1. SrMn₃O(PO₄)₃ (P2₁/m): r2SCAN+U electron effective mass 1.70 m_e
2. PtRuO4 (I41md): r²SCAN electron effective mass 0.94 m_e
3. KLaAg₂Sb₂ (P3̄m1): r2SCAN+rVV10 electron effective mass 0.62 m_e
4. C₉H₆N₂S (P1̄): r2SCAN+rVV10 electron effective mass 2.70 m_e
5. RbPdVS₄ (I4/mcm): r2SCAN+rVV10 electron effective mass 1.10 m_e
6. Na₂CuInF₇ (Pnma): r²SCAN electron effective mass 17.00 m_e
7. CsAl(SeO₄)₂ (P3̄): r²SCAN electron effective mass 0.66 m_e
8. C₁₂H₂₀CoN₁₀O₆ (P1̄): r2SCAN+rVV10 electron effective mass 17.00 m_e
9. Ba₃Lu₂MoO₉ (P3̄m1): r²SCAN electron effective mass 1.40 m_e
10. Na₂TlTiCl₆ (P1): r2SCAN+U+rVV10 electron effective mass 14.00 m_e
11. W₁₁MoO₃₆ (Pmmm): r²SCAN electron effective mass 0.40 m_e
12. BeAsBr (Cmcm): r2SCAN+rVV10 electron effective mass 0.27 m_e
13. indium sesquiselenide (C2/m): r2SCAN+rVV10 electron effective mass 0.54 m_e [lab value: In2Se3 (phase not stated): electron mass = 0.24 m_e]
14. Sr₄PBr₅ (C2/m): r2SCAN+rVV10 electron effective mass 0.53 m_e
15. BiCrS₃ (P2₁/m): r2SCAN+rVV10 electron effective mass 1.00 m_e
16. Al₂Se₅ (I4/m): r2SCAN+rVV10 electron effective mass 0.90 m_e
17. Ca₂SiTe₄ (Pnma): r2SCAN+rVV10 electron effective mass 0.83 m_e
18. ferrous selenate (Cmcm): r2SCAN+U electron effective mass 0.50 m_e
19. RbK₂TeF (P4/mmm): r2SCAN+rVV10 electron effective mass 0.31 m_e
20. BeP (C2/m): r²SCAN electron effective mass 0.40 m_e
21. In2USnO8 (Cmmm): r²SCAN electron effective mass 36.00 m_e
22. skutterudite Co₂Ge₃S₃: r²SCAN electron effective mass 1.80 m_e
23. ZnMnCr4Se8 (F-43m): r²SCAN electron effective mass 0.70 m_e
24. Na₃PmEr₂S₆ (C2/m): r²SCAN electron effective mass 0.55 m_e